Crystal	Symmetry	System	Functional	Remark	Result	lab value
AlFeMnW	No. 216	-	r²SCAN	-	crystal density 10.85 g/cm^3; decomposition energy (negative if stable) 88 meV per atom; cohesive energy per atom 4.95 eV atom⁻¹	-
α-cristobalite silicon dioxide	-	-	derived from HSE06, and from the study of self-trapping (r2SCAN, with the carrier's self-interaction removed)	-	calculated band-gap energy reduced by the depth of the small hole polaron level 5.64 eV	-
LiV<sub>7</sub>NH<sub>3</sub>Se<sub>14</sub>	No. 1	-	r2SCAN+rVV10	-	exfoliation energy 10.0 meV/Å^2	-
BaTa2O6	Pbam	(100) surface	r²SCAN	-	γ<sub>surf</sub> 0.88 J/m2	-
perovskite dysprosium orthogallate	-	(121) surface	r²SCAN	4f levels left out	VBM depth below vacuum 6.64 eV	-
Ba2NiNbO6	Fm-3m	-	r2SCAN+U	the magnetic order is undecided	maximum magnetic moment on an individual atom 1.38 μB; magnetization 0.09 T; modulus of the electron spin polarization P(E<sub>F</sub>) 100 %; energy of the lowest non-ferromagnetic order relative to the ferromagnetic state 0.0 meV per magnetic atom	-
SiC (silicon carbide)	No. 36	-	r²SCAN	-	heat of formation -0.26 eV atom⁻¹	SiC (3C, F-43m): formation enthalpy = -62.7 kJ/mol, or -0.325 eV/atom (298 K)
Sr3LaAl8Th4O24	R32	(11-20) surface	r2SCAN+U	-	γ<sub>surf</sub> 1.33 J/m2	-